Calculated properties

PBEsol gives the neutral point defect V_Ti (next to 12 Co, 2 Nb and 2 Ti) in Co₈NbTi₃ (P-4m2, #115) (24-atom host supercell) a density of electronic states g(E) within roughly 0.4 eV on either side of the Fermi level of 1.403 states/eV per atom.
PBEsol predicts that the point defect Ge_Pt in PtLiF₆ (R-3, #148) (1 in every 4 substituted) (remark: doubtful) has a density of electronic states g(E) within roughly 0.4 eV on either side of the Fermi level of 0.590 states/eV per atom.
LDA gives Ni₃W₂Si (P6₃/mmc, #194) a density of electronic states g(E) within roughly 0.4 eV on either side of the Fermi level of 0.945 states/eV per atom.
PBE gives the point defect Ga_Be in BeGeAs₂ (R3m, #160) (1 in every 7 substituted) a density of electronic states g(E) within roughly 0.4 eV on either side of the Fermi level of 0.119 states/eV per atom.
r2SCAN+rVV10 predicts that WNbSe₄ (P-6m2, #187) has a density of electronic states g(E) within roughly 0.4 eV on either side of the Fermi level of 0.377 states/eV per atom.
PBEsol gives the neutral point defect V_Sn in C15b Laves phase SnCu₄Mg (24-atom host supercell) a density of electronic states g(E) within roughly 0.4 eV on either side of the Fermi level of 0.327 states/eV per atom.
GFN1-xTB (tight binding) gives SnGe₆Si (P3m1, #156) a density of electronic states g(E) within roughly 0.4 eV on either side of the Fermi level of 0.102 states/eV per atom.
PBE gives the neutral point defect Ag_Ti in AgTi₂ (I4/mmm, #139) (27-atom host supercell) a density of electronic states g(E) within roughly 0.4 eV on either side of the Fermi level of 0.847 states/eV per atom.
PBE predicts that the point defect Se_N (site 4 of 6) in TiZr₄HfN₆ (Cm, #8) (dopant: Se, 8.33%) has a density of electronic states g(E) within roughly 0.4 eV on either side of the Fermi level of 0.342 states/eV per atom.
PBEsol predicts that the point defect As_Si in Ru₂GeSi (P4/mmm, #123) (dopant: As, 12.5%) has a density of electronic states g(E) within roughly 0.4 eV on either side of the Fermi level of 0.223 states/eV per atom.
r2SCAN predicts that a neutral C vacancy in HfZr2CN2 (P3m1) (24-atom cell) has a density of electronic states g(E) within roughly 0.4 eV on either side of the Fermi level of 0.285 states/eV per atom.
LDA predicts that the point defect Ir_Pt (next to 3 Co and 9 Pt) in Cu₂Pt₃Co (P3m1, #156) (dopant: Ir, 16.7%) has a density of electronic states g(E) within roughly 0.4 eV on either side of the Fermi level of 0.854 states/eV per atom, a spin polarization around the Fermi energy of -22.68 %, a total spin moment ms of the cell of 3.835 Bohr magnetons and a highest spin magnetic moment among all atomic sites of 1.773 Bohr magnetons.
PBEsol gives the point defect B_C in Ta₃C₂Si (P6₃/mmc, #194) (dopant: B, 25%) a density of electronic states g(E) within roughly 0.4 eV on either side of the Fermi level of 0.398 states/eV per atom.
LDA gives the neutral point defect Agᵢ in hcp Ag (36-atom host supercell) (remark: doubtful: the k-mesh, or the interpolation on it, may be too coarse) a density of electronic states g(E) within roughly 0.4 eV on either side of the Fermi level of 0.265 states/eV per atom.
PBE+D3(BJ) gives the neutral point defect Sᵢ in SnNbS₄ (P3m1, #156) (24-atom host supercell) a density of electronic states g(E) within roughly 0.4 eV on either side of the Fermi level of 0.269 states/eV per atom.
revPBE gives Al₃Pd₂ (C2/m, #12) (-1.5% biaxial strain in the (11-20) plane) a density of electronic states g(E) within roughly 0.4 eV on either side of the Fermi level of 0.250 states/eV per atom.